bare silver (111) facet, etch step SF6(g) → 3 F (each on 2 Ag) + SF3 (near the surface, with no covalent bond to it), where the SF3 is held as a cation (SF6 breaking its S-F bond), periodic surface cell, 1.15 nm² in area
functional: RPBE//r²SCAN+rVV10
remark: not checked against measurements
adsorption energy before reaction (negative if bound): 0.17 eV
reaction energy relative to the separated reactants: -0.75 eV